Calculated properties

With r2SCAN+rVV10, averaged at 300 K, we obtain for GeLi2PbS4 (I-42m) an average hole effective mass of 0.62 m_0.

Calculations on BaIn8 (P4/mmm) with DFT-r2SCAN yield a net magnetic moment μ of 0.0 μB/atom.

Calculations on BH (Fmmm) with r2SCAN with the coupling to phonons yield a Sommerfeld constant γ from r2SCAN of 0.42 mJ/(mol K²).

With DFT-r2SCAN, we obtain for beta-F2Pb a lowest optic-mode frequency ω_opt,min of 105 cm^-1 and a width of the range with a negative dielectric constant within the 30–330 cm⁻¹ window of 222 cm^-1.